Simulation summary

r2SCAN+rVV10 predicts that the 119Sn Mössbauer spectrum of SnGeSe2 (P21/m) has a Sn isomer shift δ (vs. CaSnO3 or SnO2) of 3.24 mm/s, an electric quadrupole splitting at the tin nucleus of 1.07 mm/s, a Vzz(Sn) of -12.8 ×10²¹ V/m² and an asymmetry parameter of the electric field gradient at Sn of 0.16.

r²SCAN gives the 119Sn Mössbauer effect in ScAgInSn (#47) a Sn isomer shift δ (vs. CaSnO3 or SnO2) of 2.05 mm/s, an electric quadrupole splitting at the tin nucleus of -1.80 mm/s, a Vzz(Sn) of 21.5 ×10²¹ V/m² and an asymmetry parameter of the electric field gradient at Sn of 0.28.

r2SCAN+rVV10 gives the 119Sn Mössbauer effect in tin(II) methylphosphonate (CH3O3PSn) (#14) a Sn isomer shift δ (vs. CaSnO3 or SnO2) of 3.12 mm/s, an electric quadrupole splitting at the tin nucleus of 2.24 mm/s, a Vzz(Sn) of -26.9 ×10²¹ V/m² and an asymmetry parameter of the electric field gradient at Sn of 0.16.

r²SCAN gives the 119Sn Mössbauer effect in Sc3Ni2PdSn3 (#189) a Sn isomer shift δ (vs. CaSnO3 or SnO2) of 1.66 mm/s, an electric quadrupole splitting at the tin nucleus of 1.02 mm/s, a Vzz(Sn) of -11.1 ×10²¹ V/m² and an asymmetry parameter of the electric field gradient at Sn of 0.83.

r2SCAN+rVV10 predicts that the 119Sn Mössbauer effect in SrRhSn (#129) has a Sn isomer shift δ (vs. CaSnO3 or SnO2) of 1.77 mm/s, an electric quadrupole splitting at the tin nucleus of 0.21 mm/s, a Vzz(Sn) of -2.51 ×10²¹ V/m² and an asymmetry parameter of the electric field gradient at Sn of 0.00.

r2SCAN+rVV10 gives the 119Sn Mössbauer effect in KCdSnBr5 (#15) a Sn isomer shift δ (vs. CaSnO3 or SnO2) of 4.23 mm/s, an electric quadrupole splitting at the tin nucleus of 0.65 mm/s, a Vzz(Sn) of -7.88 ×10²¹ V/m² and an asymmetry parameter of the electric field gradient at Sn of 0.14.

r²SCAN predicts that the 119Sn Mössbauer effect in Y2Cu2SnSi (#187) has a Sn isomer shift δ (vs. CaSnO3 or SnO2) of 1.64 mm/s, an electric quadrupole splitting at the tin nucleus of -0.40 mm/s, a Vzz(Sn) of 4.86 ×10²¹ V/m² and an asymmetry parameter of the electric field gradient at Sn of 0.00.

r²SCAN gives the 119Sn Mössbauer effect in Ni8Sn2Ge (#71) a Sn isomer shift δ (vs. CaSnO3 or SnO2) of 1.30 mm/s, an electric quadrupole splitting at the tin nucleus of 0.34 mm/s, a Vzz(Sn) of -4.02 ×10²¹ V/m² and an asymmetry parameter of the electric field gradient at Sn of 0.30.

r²SCAN gives the 119Sn Mössbauer effect in BaAuAl2Sn (#107) a Sn isomer shift δ (vs. CaSnO3 or SnO2) of 1.99 mm/s.

r²SCAN predicts that the 119Sn Mössbauer effect in EuZnSn (#62) has a Sn isomer shift δ (vs. CaSnO3 or SnO2) of 1.80 mm/s, an electric quadrupole splitting at the tin nucleus of 0.45 mm/s, a Vzz(Sn) of -5.18 ×10²¹ V/m² and an asymmetry parameter of the electric field gradient at Sn of 0.59.

r²SCAN predicts that the 119Sn Mössbauer effect in Ba3AgSn (#11) has a Sn isomer shift δ (vs. CaSnO3 or SnO2) of 1.93 mm/s, an electric quadrupole splitting at the tin nucleus of 0.50 mm/s, a Vzz(Sn) of -5.86 ×10²¹ V/m² and an asymmetry parameter of the electric field gradient at Sn of 0.47.

r2SCAN+rVV10 predicts that the 119Sn Mössbauer spectrum of Ce4SnSe3 (I4/mmm) has a Sn isomer shift δ (vs. CaSnO3 or SnO2) of 2.03 mm/s.

r²SCAN predicts that the 119Sn Mössbauer effect in BaAuZnSn2 (#119) has a Sn isomer shift δ (vs. CaSnO3 or SnO2) of 1.97 mm/s, an electric quadrupole splitting at the tin nucleus of -0.65 mm/s, a Vzz(Sn) of 7.73 ×10²¹ V/m² and an asymmetry parameter of the electric field gradient at Sn of 0.32.

r²SCAN predicts that the 119Sn Mössbauer effect in Cu2SnV3(PO4)6 (#1) has a Sn isomer shift δ (vs. CaSnO3 or SnO2) of -0.27 mm/s, an electric quadrupole splitting at the tin nucleus of -0.06 mm/s, a Vzz(Sn) of 0.61 ×10²¹ V/m² and an asymmetry parameter of the electric field gradient at Sn of 0.90.

r²SCAN predicts that the 119Sn Mössbauer spectrum of Ru5Al4Sn (P4/mmm) has a Sn isomer shift δ (vs. CaSnO3 or SnO2) of 1.09 mm/s, an electric quadrupole splitting at the tin nucleus of 0.19 mm/s, a Vzz(Sn) of -2.28 ×10²¹ V/m² and an asymmetry parameter of the electric field gradient at Sn of 0.00.

r²SCAN gives the 119Sn Mössbauer effect in SnP3O9 (#188) a Sn isomer shift δ (vs. CaSnO3 or SnO2) of 2.34 mm/s, an electric quadrupole splitting at the tin nucleus of 0.33 mm/s, a Vzz(Sn) of -3.98 ×10²¹ V/m² and an asymmetry parameter of the electric field gradient at Sn of 0.00.